Computed values

1. Tc₅ZnGa₃Si₆ in P1: r2SCAN (remark: without LO-TO splitting) highest phonon wavenumber at q = 0 (without LO–TO splitting) 442 cm⁻¹
2. VO₂(ClO₂) in P2₁: r²SCAN+rVV10 (remark: without LO-TO splitting) highest phonon wavenumber at q = 0 (without LO–TO splitting) 959 cm⁻¹